Relaxed structures from a DFT study of TaCl adsorbed on Si-terminated TaSi2(10-12) precovered with 15.7 Si per nm²

They can include metastable forms and reference structures, such as a clean host or a free molecule. Learned potentials proposed many of the starting structures, and made any amorphous part.

A slab (ClSi84Ta28), relaxed in rev-vdW-DF2 with the first 45 atoms held:
113
Lattice="14.3049 0 0 -4.6427 10.6756 0 0 0 25" pbc="T T F"
Si 10.787 1.638 6
Si 6.519 2.264 6.038
Si -0.298 5.197 6
Si 9.74 5.822 6.038
Si 2.923 8.755 6
Si -1.344 9.381 6.038
Si 13.721 0.529 6.488
Si 2.636 4.087 6.488
Si 5.857 7.646 6.488
Ta 8.317 0.564 6.88
Si 4.068 1.101 6.86
Ta 11.538 4.123 6.88
Si 7.289 4.66 6.86
Ta 0.454 7.681 6.88
Si 10.509 8.218 6.86
Ta 0.257 3.004 7.31
Ta 3.478 6.563 7.31
Ta 6.698 10.121 7.31
Ta 1.67 0.107 7.74
Ta 4.891 3.665 7.74
Ta 8.112 7.224 7.74
Si 9.069 3.049 7.759
Si -2.015 6.607 7.759
Si 1.205 10.166 7.759
Si 12.182 1.921 8.132
Si 1.098 5.48 8.132
Si 4.319 9.038 8.132
Si 6.761 2.045 8.581
Si 2.493 2.671 8.62
Si 9.981 5.604 8.581
Si 5.714 6.229 8.62
Si -1.103 9.162 8.581
Si 8.935 9.788 8.62
Si 9.695 0.936 9.069
Si -1.389 4.494 9.069
Si 1.831 8.053 9.069
Si 0.042 1.508 9.442
Si 3.263 5.067 9.442
Si 6.483 8.625 9.442
Ta 4.291 0.971 9.461
Ta 7.512 4.53 9.461
Ta 10.733 8.088 9.461
Ta 10.536 3.411 9.891
Ta -0.548 6.97 9.891
Ta 2.672 10.528 9.891
Ta 11.945 0.508 10.321
Si 5.033 3.457 10.326
Ta 0.86 4.072 10.336
Si 8.269 7.036 10.345
Ta 4.077 7.621 10.33
Si -2.837 10.568 10.297
Si 8.181 2.292 10.682
Si 11.398 5.869 10.689
Si 0.308 9.429 10.667
Si 12.804 3.072 11.126
Si 2.739 2.465 11.181
Si 5.918 5.976 11.228
Si 1.701 6.636 11.17
Si 9.149 9.536 11.187
Si 4.918 10.149 11.206
Si 5.712 1.321 11.599
Si 8.875 4.94 11.641
Si -2.164 8.406 11.622
Si 10.359 1.907 12.048
Ta 6.745 8.47 12.022
Si 2.467 9.008 12.031
Ta 0.291 1.39 12.111
Ta 3.447 4.944 12.139
Si -0.722 5.526 12.091
Ta 3.294 0.214 12.361
Ta 6.514 3.732 12.479
Ta 9.782 7.318 12.528
Si 12.13 0.206 12.945
Ta 7.932 0.906 12.902
Ta 11.096 4.485 12.882
Si 4.462 7.456 12.947
Ta 0.058 8.086 12.873
Si 1.009 3.971 12.982
Si -3.64 9.731 13.136
Si 4.222 2.586 13.266
Si 7.369 6.222 13.337
Si 12.728 2.668 13.546
Si 8.864 3.27 13.47
Si 1.781 6.421 13.736
Si -2.193 6.784 13.682
Si 0.912 10.479 13.692
Si 10.087 0.114 14.15
Si 2.074 1.304 14.299
Si 3.601 9.246 14.318
Si 7.509 8.387 14.569
Si 13.82 0.322 14.7
Si 2.824 3.746 14.763
Si 4.178 5.738 14.772
Si 6.231 2.131 14.883
Si -1.314 9.993 14.947
Si 6.295 4.651 15.004
Si 9.853 6.048 14.994
Si 9.913 8.653 15.166
Ta 0.323 2.819 15.29
Si -1.708 4.67 15.274
Si 8.582 1.77 15.445
Si -0.783 7.616 15.436
Si 1.559 8.693 15.405
Si 10.19 3.735 15.46
Si 0.679 5.462 15.665
Si 12.072 2.111 15.834
Si 7.689 6.309 15.942
Si 5.516 9.005 15.878
Si 5.228 0.183 16.209
Si 2.612 6.707 16.4
Si 10.348 0.578 16.585
Si -2.628 6.565 16.566
Cl 0.844 2.554 17.601

A slab (ClSi84Ta28), relaxed in rev-vdW-DF2 with the first 45 atoms held:
113
Lattice="14.3049 0 0 -4.6427 10.6756 0 0 0 25" pbc="T T F"
Si 10.787 1.638 6
Si 6.519 2.264 6.038
Si -0.298 5.197 6
Si 9.74 5.822 6.038
Si 2.923 8.755 6
Si -1.344 9.381 6.038
Si 13.721 0.529 6.488
Si 2.636 4.087 6.488
Si 5.857 7.646 6.488
Ta 8.317 0.564 6.88
Si 4.068 1.101 6.86
Ta 11.538 4.123 6.88
Si 7.289 4.66 6.86
Ta 0.454 7.681 6.88
Si 10.509 8.218 6.86
Ta 0.257 3.004 7.31
Ta 3.478 6.563 7.31
Ta 6.698 10.121 7.31
Ta 1.67 0.107 7.74
Ta 4.891 3.665 7.74
Ta 8.112 7.224 7.74
Si 9.069 3.049 7.759
Si -2.015 6.607 7.759
Si 1.205 10.166 7.759
Si 12.182 1.921 8.132
Si 1.098 5.48 8.132
Si 4.319 9.038 8.132
Si 6.761 2.045 8.581
Si 2.493 2.671 8.62
Si 9.981 5.604 8.581
Si 5.714 6.229 8.62
Si -1.103 9.162 8.581
Si 8.935 9.788 8.62
Si 9.695 0.936 9.069
Si -1.389 4.494 9.069
Si 1.831 8.053 9.069
Si 0.042 1.508 9.442
Si 3.263 5.067 9.442
Si 6.483 8.625 9.442
Ta 4.291 0.971 9.461
Ta 7.512 4.53 9.461
Ta 10.733 8.088 9.461
Ta 10.536 3.411 9.891
Ta -0.548 6.97 9.891
Ta 2.672 10.528 9.891
Ta 11.945 0.528 10.332
Si 5.041 3.444 10.31
Ta 0.871 4.051 10.331
Si 8.27 7.048 10.349
Ta 4.07 7.631 10.336
Si -2.821 10.575 10.318
Si 8.176 2.291 10.698
Si 11.4 5.875 10.666
Si 0.291 9.431 10.691
Si 2.752 2.438 11.158
Si 12.763 3.069 11.21
Si 5.888 5.982 11.189
Si 1.702 6.651 11.201
Si 9.148 9.528 11.188
Si 4.916 10.181 11.227
Si 5.71 1.29 11.604
Si 8.892 4.961 11.637
Si -2.194 8.439 11.671
Ta 0.3 1.375 11.991
Ta 6.75 8.504 12.025
Si 10.381 1.922 12.072
Ta 3.451 4.94 12.143
Si -0.716 5.496 12.101
Si 2.456 9.029 12.059
Ta 6.536 3.757 12.415
Ta 3.27 0.235 12.499
Ta 9.728 7.332 12.63
Ta 11.123 4.484 12.813
Si 12.134 0.265 12.932
Ta 7.912 0.934 12.947
Si 0.989 3.78 12.93
Si 4.475 7.555 12.948
Ta 0.075 8.045 12.882
Si 4.316 2.622 13.176
Si 7.34 6.224 13.195
Si -3.683 9.768 13.155
Si 8.884 3.313 13.472
Si -2.19 6.802 13.595
Si 1.536 6.168 13.773
Si 0.866 10.511 13.825
Si -1.189 3.494 14.06
Si 10.117 0.278 14.206
Si 1.635 1.646 14.198
Si 3.634 9.355 14.36
Si 2.819 3.831 14.641
Si 7.513 8.416 14.585
Si 13.726 0.789 14.691
Si 4.273 5.888 14.692
Si 6.282 2.281 14.81
Si 6.415 4.761 14.958
Si -1.847 9.835 14.997
Si 10.66 3.532 15.2
Si 10.442 5.924 15.216
Si 1.551 8.411 15.241
Si 9.842 9.113 15.306
Si -0.873 7.74 15.433
Ta 3.845 1.454 15.495
Si 8.673 1.957 15.509
Si 8.114 6.304 15.575
Si 5.556 9.137 15.924
Si 1.408 5.147 15.988
Si 12.462 2.213 16.245
Si -0.806 4.417 16.302
Si 0.64 10.269 16.386
Si 2.941 6.876 16.515
Si 10.437 0.721 16.623
Si -2.151 6.325 16.9
Cl 3.161 2.361 17.549

A slab (ClSi84Ta28), relaxed in rev-vdW-DF2 with the first 45 atoms held:
113
Lattice="14.3049 0 0 -4.6427 10.6756 0 0 0 25" pbc="T T F"
Si 10.787 1.638 6
Si 6.519 2.264 6.038
Si -0.298 5.197 6
Si 9.74 5.822 6.038
Si 2.923 8.755 6
Si -1.344 9.381 6.038
Si 13.721 0.529 6.488
Si 2.636 4.087 6.488
Si 5.857 7.646 6.488
Ta 8.317 0.564 6.88
Si 4.068 1.101 6.86
Ta 11.538 4.123 6.88
Si 7.289 4.66 6.86
Ta 0.454 7.681 6.88
Si 10.509 8.218 6.86
Ta 0.257 3.004 7.31
Ta 3.478 6.563 7.31
Ta 6.698 10.121 7.31
Ta 1.67 0.107 7.74
Ta 4.891 3.665 7.74
Ta 8.112 7.224 7.74
Si 9.069 3.049 7.759
Si -2.015 6.607 7.759
Si 1.205 10.166 7.759
Si 12.182 1.921 8.132
Si 1.098 5.48 8.132
Si 4.319 9.038 8.132
Si 6.761 2.045 8.581
Si 2.493 2.671 8.62
Si 9.981 5.604 8.581
Si 5.714 6.229 8.62
Si -1.103 9.162 8.581
Si 8.935 9.788 8.62
Si 9.695 0.936 9.069
Si -1.389 4.494 9.069
Si 1.831 8.053 9.069
Si 0.042 1.508 9.442
Si 3.263 5.067 9.442
Si 6.483 8.625 9.442
Ta 4.291 0.971 9.461
Ta 7.512 4.53 9.461
Ta 10.733 8.088 9.461
Ta 10.536 3.411 9.891
Ta -0.548 6.97 9.891
Ta 2.672 10.528 9.891
Ta 11.946 0.527 10.342
Si 5.03 3.452 10.314
Ta 0.868 4.065 10.31
Si 8.265 7.036 10.323
Ta 4.078 7.626 10.341
Si -2.824 10.579 10.334
Si 8.176 2.3 10.68
Si 11.388 5.875 10.679
Si 0.296 9.424 10.682
Si 2.72 2.422 11.152
Si 12.754 3.062 11.228
Si 5.885 5.987 11.199
Si 1.714 6.625 11.215
Si 9.169 9.537 11.201
Si 4.923 10.194 11.234
Si 5.699 1.3 11.635
Si 8.873 4.92 11.636
Si -2.197 8.47 11.698
Ta 0.27 1.359 11.979
Ta 6.777 8.534 11.969
Si 2.477 9.005 12.031
Si 10.377 1.963 12.079
Si -0.735 5.501 12.096
Ta 3.457 4.934 12.188
Ta 6.492 3.758 12.463
Ta 9.751 7.283 12.509
Ta 3.264 0.23 12.551
Ta 11.115 4.475 12.835
Ta 0.093 8.019 12.85
Ta 7.948 0.948 12.896
Si 0.919 3.799 12.866
Si 12.085 0.315 12.954
Si 4.564 7.714 12.99
Si 4.22 2.605 13.122
Si 7.379 6.315 13.141
Si -3.776 9.717 13.287
Si 8.829 3.379 13.558
Si -2.171 6.866 13.593
Si 1.023 10.414 13.722
Si 1.641 6.291 14.045
Si 1.599 1.575 14.183
Si -1.148 3.671 14.151
Si 10.122 0.394 14.341
Si 3.619 9.453 14.425
Si 7.52 8.667 14.528
Si 13.579 1.173 14.645
Si 4.127 6.078 14.631
Si 6.621 1.993 14.805
Si 2.386 3.694 14.787
Si 7.107 4.719 14.901
Si 4.229 1.091 15.166
Si 10.566 5.987 15.238
Si 10.703 3.597 15.253
Si 1.352 8.526 15.256
Si -2.254 10.165 15.318
Ta 4.845 3.681 15.389
Si -1.019 8.108 15.429
Si 8.344 6.641 15.451
Si 9.533 9.717 15.56
Si 8.855 2.085 15.721
Si 5.571 9.198 15.942
Si 1.311 5.212 16.186
Si -0.921 4.669 16.345
Si 12.442 2.388 16.434
Si 2.824 7.013 16.502
Si 10.504 0.728 16.817
Si -2.173 6.606 16.942
Cl 4.793 3.76 17.709

A slab (ClSi84Ta28), relaxed in rev-vdW-DF2 with the first 45 atoms held:
113
Lattice="14.3049 0 0 -4.6427 10.6756 0 0 0 25" pbc="T T F"
Si 10.787 1.638 6
Si 6.519 2.264 6.038
Si -0.298 5.197 6
Si 9.74 5.822 6.038
Si 2.923 8.755 6
Si -1.344 9.381 6.038
Si 13.721 0.529 6.488
Si 2.636 4.087 6.488
Si 5.857 7.646 6.488
Ta 8.317 0.564 6.88
Si 4.068 1.101 6.86
Ta 11.538 4.123 6.88
Si 7.289 4.66 6.86
Ta 0.454 7.681 6.88
Si 10.509 8.218 6.86
Ta 0.257 3.004 7.31
Ta 3.478 6.563 7.31
Ta 6.698 10.121 7.31
Ta 1.67 0.107 7.74
Ta 4.891 3.665 7.74
Ta 8.112 7.224 7.74
Si 9.069 3.049 7.759
Si -2.015 6.607 7.759
Si 1.205 10.166 7.759
Si 12.182 1.921 8.132
Si 1.098 5.48 8.132
Si 4.319 9.038 8.132
Si 6.761 2.045 8.581
Si 2.493 2.671 8.62
Si 9.981 5.604 8.581
Si 5.714 6.229 8.62
Si -1.103 9.162 8.581
Si 8.935 9.788 8.62
Si 9.695 0.936 9.069
Si -1.389 4.494 9.069
Si 1.831 8.053 9.069
Si 0.042 1.508 9.442
Si 3.263 5.067 9.442
Si 6.483 8.625 9.442
Ta 4.291 0.971 9.461
Ta 7.512 4.53 9.461
Ta 10.733 8.088 9.461
Ta 10.536 3.411 9.891
Ta -0.548 6.97 9.891
Ta 2.672 10.528 9.891
Ta 11.94 0.529 10.343
Si 5.042 3.447 10.302
Si 8.281 7.046 10.343
Ta 4.07 7.631 10.343
Si -2.825 10.572 10.308
Ta 0.877 4.07 10.36
Si 8.166 2.288 10.715
Si 11.404 5.879 10.668
Si 0.311 9.427 10.653
Si 2.745 2.451 11.168
Si 12.767 3.065 11.174
Si 5.909 5.987 11.166
Si 1.72 6.654 11.193
Si 9.148 9.528 11.176
Si 4.906 10.177 11.246
Si 5.736 1.294 11.6
Si 8.902 4.95 11.642
Si -2.2 8.43 11.65
Ta 6.753 8.489 12.006
Ta 0.289 1.408 12.072
Si 10.361 1.918 12.068
Ta 3.494 4.93 12.109
Si -0.736 5.471 12.095
Si 2.466 9.036 12.068
Ta 6.545 3.763 12.399
Ta 3.27 0.237 12.459
Ta 9.734 7.334 12.649
Ta 11.136 4.46 12.794
Ta 0.06 8.039 12.813
Si 12.108 0.221 12.946
Si 4.494 7.504 12.948
Ta 7.908 0.872 13.03
Si 1.095 3.829 13.021
Si -3.649 9.765 13.139
Si 4.322 2.608 13.162
Si 7.344 6.231 13.187
Si 8.891 3.307 13.507
Si -2.158 6.801 13.606
Si 1.577 6.148 13.662
Si 0.816 10.449 13.665
Si -1.184 3.212 13.876
Si 10.146 0.33 14.29
Si 1.702 1.572 14.27
Si 3.778 9.249 14.421
Si 7.559 8.47 14.532
Si 4.351 5.746 14.618
Si 13.761 0.618 14.694
Si 6.269 2.445 14.746
Si 2.898 3.694 14.845
Si -1.847 9.835 14.944
Si 6.52 4.81 15.006
Si 1.47 8.357 15.126
Si 10.762 3.444 15.186
Si 10.519 5.819 15.172
Si 9.938 8.945 15.257
Si -0.819 7.796 15.439
Ta 3.956 1.369 15.473
Si 8.709 2.021 15.595
Si 8.232 6.374 15.562
Si 6.704 0.096 15.671
Si 2.434 6.328 15.914
Si 5.673 9.171 15.987
Si -0.513 4.18 16.082
Si 12.574 2.119 16.201
Si 10.511 0.773 16.693
Si -1.907 6.073 16.673
Si 1.757 4.283 16.881
Cl 3.988 1.331 17.791

A slab (ClSi84Ta28), relaxed in rev-vdW-DF2 with the first 45 atoms held:
113
Lattice="14.3049 0 0 -4.6427 10.6756 0 0 0 25" pbc="T T F"
Si 10.787 1.638 6
Si 6.519 2.264 6.038
Si -0.298 5.197 6
Si 9.74 5.822 6.038
Si 2.923 8.755 6
Si -1.344 9.381 6.038
Si 13.721 0.529 6.488
Si 2.636 4.087 6.488
Si 5.857 7.646 6.488
Ta 8.317 0.564 6.88
Si 4.068 1.101 6.86
Ta 11.538 4.123 6.88
Si 7.289 4.66 6.86
Ta 0.454 7.681 6.88
Si 10.509 8.218 6.86
Ta 0.257 3.004 7.31
Ta 3.478 6.563 7.31
Ta 6.698 10.121 7.31
Ta 1.67 0.107 7.74
Ta 4.891 3.665 7.74
Ta 8.112 7.224 7.74
Si 9.069 3.049 7.759
Si -2.015 6.607 7.759
Si 1.205 10.166 7.759
Si 12.182 1.921 8.132
Si 1.098 5.48 8.132
Si 4.319 9.038 8.132
Si 6.761 2.045 8.581
Si 2.493 2.671 8.62
Si 9.981 5.604 8.581
Si 5.714 6.229 8.62
Si -1.103 9.162 8.581
Si 8.935 9.788 8.62
Si 9.695 0.936 9.069
Si -1.389 4.494 9.069
Si 1.831 8.053 9.069
Si 0.042 1.508 9.442
Si 3.263 5.067 9.442
Si 6.483 8.625 9.442
Ta 4.291 0.971 9.461
Ta 7.512 4.53 9.461
Ta 10.733 8.088 9.461
Ta 10.536 3.411 9.891
Ta -0.548 6.97 9.891
Ta 2.672 10.528 9.891
Ta 11.954 0.522 10.338
Si 5.03 3.456 10.314
Ta 0.866 4.063 10.318
Si 8.266 7.044 10.339
Ta 4.08 7.624 10.342
Si -2.846 10.574 10.311
Si 8.192 2.294 10.675
Si 11.397 5.887 10.669
Si 0.293 9.425 10.673
Si 2.75 2.451 11.165
Si 12.769 3.064 11.197
Si 5.895 5.981 11.21
Si 1.714 6.637 11.184
Si 9.158 9.531 11.219
Si 4.925 10.185 11.23
Si 5.702 1.314 11.595
Si 8.885 4.955 11.638
Si -2.208 8.449 11.684
Ta 0.282 1.378 12.044
Ta 6.746 8.495 12.004
Si 2.465 8.992 12.043
Si 10.388 1.923 12.077
Ta 3.446 4.923 12.143
Si -0.724 5.49 12.125
Ta 3.256 0.239 12.433
Ta 6.519 3.737 12.441
Ta 9.732 7.319 12.565
Ta 11.122 4.496 12.803
Ta 0.077 8.028 12.839
Ta 7.924 0.966 12.892
Si 0.997 3.802 12.914
Si 12.119 0.245 12.953
Si 4.479 7.61 12.981
Si 7.358 6.238 13.225
Si -3.686 9.745 13.188
Si 4.287 2.571 13.27
Si 8.896 3.318 13.473
Si -2.196 6.854 13.606
Si 0.902 10.445 13.646
Si 1.572 6.154 13.77
Si -1.191 3.386 13.98
Si 10.111 0.29 14.237
Si 1.795 1.502 14.316
Si 3.594 9.446 14.345
Si 4.337 5.767 14.55
Si 7.396 8.396 14.595
Si 13.773 0.766 14.705
Si 2.763 3.677 14.681
Si 6.323 2.251 14.859
Si 6.448 4.693 14.99
Si -1.273 10.384 15.09
Si 10.619 3.596 15.22
Si 10.342 5.981 15.185
Si 1.211 8.335 15.182
Si 9.696 8.922 15.254
Si -1.167 8.031 15.44
Si 8.657 1.939 15.498
Si 8.022 6.3 15.668
Si 1.389 5.091 15.995
Si 5.424 9.207 16.003
Si 5.563 0.229 16.067
Si 12.469 2.248 16.229
Si -0.868 4.472 16.214
Si 2.993 6.773 16.299
Si 10.392 0.799 16.676
Si -2.233 6.381 16.834
Ta 2.91 9.226 16.828
Cl 3.004 9.719 19.086
